a free-standing Hf0.5Zr0.5O2 slab (parent phase: monoclinic P21/c, orientation: (011), cation layers: 8) (alternating planes of hafnium and zirconium, subjected to a biaxial strain of -1.5%, pristine surfaces) was studied in r2SCAN+rVV10 (remark: not checked against measurements), where its mean bond length in cation layer 1 (counted from the face with the higher vacuum level) equals 2.069 Å, its mean bond length in cation layer 2 (counted from the face with the higher vacuum level) equals 2.110 Å, its mean bond length in cation layer 3 (counted from the face with the higher vacuum level) equals 2.130 Å, its mean bond length in cation layer 4 (counted from the face with the higher vacuum level) equals 2.128 Å, its mean bond length in cation layer 5 (counted from the face with the higher vacuum level) equals 2.128 Å and its mean bond length in cation layer 6 (counted from the face with the higher vacuum level) equals 2.130 Å.
Within PBEsol ΔSCF on r2SCAN+rVV10 geometries, an O atom (bonded to C and Si, and to Si of the surface) of intact adsorbed SiMe3(OMe) on uncovered (111) face of CoSi2 with a terminal silicon–cobalt–silicon trilayer (coverage 0.91 × 10¹⁴ cm⁻²) (remark: its lab check passed, but had no case like this) is found to have a core-level O 1s binding energy (from the Fermi level, calibrated to one measured line) of 533.18 eV.